DFT results

reaction Si(CH3)(OC(CH3)(CHC(CH3)(O)))* → acac* + SiCH3* on Mo(110), acac: acetylacetonate; rev-vdW-DF2; Si-O distance in the transition state (breaking bond): 2.21 Å; magnitude of the transition state's imaginary frequency (rigid slab): 96 cm-1; net Bader charge on the adsorbate in the transition state: -1.68 e; zero-point correction to the forward barrier: -0.01 eV